DFT-LDA predicts that Na2AuCoO4 [Pm] (remark: doubtful: it includes the strain energy of another functional's geometry) has an E_form of -1.23 eV/atom. r2SCAN+D3(BJ) predicts that Nb2SnSSe5 [P3m1] has an E_form of -0.78 eV/atom. r²SCAN gives monoclinic Sr2RuZnO6 [#12] an E_form of -2.07 eV/atom. SevenNet-0 (machine-learned potential) gives monoclinic Li2SnPbBr6 [#6] an E_form of -1.24 eV/atom. PET-OMAD-S (machine-learned potential) gives Ge4Si3C [P3m1] an E_form of 0.30 eV/atom. PET-OMAD-S (machine-learned potential) gives rhombohedral Sn2GeSi [#160] an E_form of 0.09 eV/atom. r2SCAN+SOC predicts that tetragonal Mg2ScCu [#99] has an E_form of -0.12 eV/atom. HSE gives tetragonal ZrTaNb2N4 [#99] (remark: doubtful: it includes the strain energy of another functional's geometry) an E_form of -1.21 eV/atom. BLYP predicts that hexagonal Ti4CuC2Sb [#187] (remark: doubtful: it includes the strain energy of another functional's geometry) has an E_form of -0.55 eV/atom. r²SCAN predicts that monoclinic La6As2SbBi2P [#12] has an E_form of -1.58 eV/atom. HSE gives trigonal Cd5HgS2Te4 [#156] an E_form of -0.56 eV/atom. GGA-PBEsol predicts that monoclinic InGa3As2N2 [#6] has an E_form of -0.12 eV/atom. MACE-MPA-0 (machine-learned potential) predicts that tetragonal Ba2AuInO4 [#123] has an E_form of -1.97 eV/atom. HSE gives cubic YScF6 [#225] (remark: doubtful: it includes the strain energy of another functional's geometry) an E_form of -4.28 eV/atom. DFT-LDA predicts that cubic TiPdGe [#216] has an E_form of -0.69 eV/atom. GGA-PBEsol gives Mg2La3Ga [Cmmm] an E_form of -0.25 eV/atom. GGA-PBEsol predicts that trigonal Ge2ZnS2Te [#156] has an E_form of -0.26 eV/atom. DFT-LDA predicts that BaMgPt2Al [I-4m2] has an E_form of -0.84 eV/atom. HSE gives trigonal Pb2NiF6 [#147] (remark: doubtful: it includes the strain energy of another functional's geometry) an E_form of -2.38 eV/atom. PET-OMat-S (machine-learned potential) predicts that hexagonal TiAu5 [#189] has an E_form of -0.22 eV/atom. r²SCAN gives tetragonal RuPt [#141] an E_form of 0.02 eV/atom. r²SCAN gives triclinic Ti3GeN4O2 [#1] an E_form of -1.66 eV/atom. r2SCAN+D3(BJ) gives tetragonal Rb2CaMgBi2 [#115] an E_form of -0.76 eV/atom. r2SCAN+rVV10 predicts that hexagonal MgCdZnSe3 [#186] has an E_form of -0.98 eV/atom.